Simulation summary

Formula, Symmetry, System, Theory, Remark, Result
wurtzite GaN, P63mc, "Al on Ga's site next to F on N's site, charge +1, spin 1/2, about Cs symmetry, nucleus: Ga with 3 N at 1.89 to 1.91 Å, 3.4 Å from the atom with the most spin, mean of 2 alike", HSE06, this charge is never the stable one, nuclear quadrupole coupling constant (NQCC) of gallium-69 80.6 MHz; EFG asymmetry parameter η 0.05; N↑ − N↓ in the atom's Voronoi cell 0.059 electrons; s-orbital spin population in the atom's PAW sphere 0.006 electrons; atomic p spin population ρp (PAW sphere) 0.020 electrons; d-orbital spin population in the atom's PAW sphere 0.003 electrons
(101) surface of α-cristobalite SiO₂ with 4.9 Q³ silanols/nm², -, "band of the C-C stretch of CH bonded to two C and Hf (mixed with the bend of CH bonded to two C and Hf; the higher in wavenumber of 2 such; 4 modes per cell) at the reacting site before the step O-Hf(C5H5)2Cl* + H2O → O-Hf(C5H5)2(OH)* + HCl (earlier: HfCp2Cl2 binds at O-H and loses Cl as HCl), 1.6 nm² per periodic cell", r²SCAN+rVV10, -, avg. bond length (stretching bonds) 1.415 Å; Cartesian spring constant between the bonded atoms along the internuclear axis 29.2 eV/Å²
orthorhombic IrSi, Pnma, "vacancy-mediated migration of Re, Ir-substitutional, in a pair with V_Ir, axes chosen so that c > a > b, rich limits at Δμi = 0 or zero vacancy formation energy, whichever is reached first, without other compounds", optB86b-vdW on r²SCAN geometries, the same calculation in r2SCAN missed its lab check; diffusion in real samples may be far faster, Ir-rich activation energy for diffusion via equilibrium vacancies 4.31 eV; Si-rich activation energy for diffusion via equilibrium vacancies 3.01 eV
a 5-atom Mg cluster on Mo(110), -, "lowest form found, unreacted with the surface", r²SCAN+rVV10, "this method missed its lab check; a larger cell may hold a lower, longer shape", "adatom detachment energy (one atom, final state an isolated adatom) 0.21 eV"
clean monoclinic ZrO₂(1̄11) surface, -, "surface Zr atom (bonded to 6 O, and to F of the adsorbate; 0.8 Å below the adsorbate-free surface's top heavy atom) beside intact adsorbed HF, surface concentration Γ = 0.75 nm⁻²", PBEsol ΔSCF on r²SCAN+rVV10 geometries, "its lab check passed, but had no case like this; its calibration, in a metal, may not carry over; at best metastable, as a reacted form is lower; less sure for a transition metal in a compound", "Zr 3d5/2 binding energy (referenced to the vacuum level of the adsorbate-free surface, calibrated to one measured line) 186.50 eV"
SiH₂I₂* → SiH₂I* + I* elementary reaction on Si-terminated TaSi₂ ((101̄2) facet) with an I precoverage of 6.5 per nm², -, slab cell with a surface area of 1.53 nm², harmonic transition-state theory on optB88-vdW//rev-vdW-DF2, "the same calculation in rev-vdW-DF2 missed its lab check on clean surfaces' barriers; the surface itself rearranges; the layer rearranges into a higher form than its reference, and a lower one may exist; the barrier may be far too high, as the path may not begin at the reactant's lowest pose; the search may have missed a lower arrangement of the layer", log10 of the backward rate constant in site⁻¹ s⁻¹ at 300 °C and unit coverages 5.9
an O vacancy with added N near the interface of monoclinic HfO2(001) on amorphous SiO2, -, 0.8 Å into the monoclinic HfO2 from interface 2, HSE06, one site in one model; includes a wider rearrangement of the stack; this method missed its lab check, "trap energy above the monoclinic HfO₂ valence band, +3/+2 transition 1.78 eV; trap energy above the monoclinic HfO₂ valence band, +2/+1 transition 2.38 eV"
"unpassivated Si₀.₅Ge₀.₅(100), p(2×2) buckled-dimer reconstruction", -, "etch step (*Ge)(*GeF)(*Si)SiF → (*Ge)(*Si)SiF2 + *Ge (F moving from its neighbour; once the site has reacted with 1 F2), A_cell = 1.22 nm²", RPBE//r²SCAN+rVV10, r2SCAN+rVV10 missed its lab check on barriers; one random arrangement of the alloy, activation barrier 1.08 eV; energy barrier for the reverse reaction 0.87 eV